Calculated properties

* TiZn₂O₄ in P4₁22, #91, neutral Ti vacancy (VTi), 28 atoms per supercell: DFT-PBE highest spin moment of any atom 0.582 μB
* TiVO4 in I-4m2, (100) surface, 7.5 Å film: DFT (r2SCAN) highest spin moment of any atom 0.839 μB
* Ta₂FeO₆ in P4₂/mnm, #136, (100) facet, film thickness 9.6 Å: DFT (r2SCAN) highest spin moment of any atom 3.646 μB
* CrLi₃O₄ in Pmn2₁, #31, F incorporated on the O sublattice (FO) (site 2 of 3), with 6.25% fluorine: DFT (LDA) highest spin moment of any atom 1.335 μB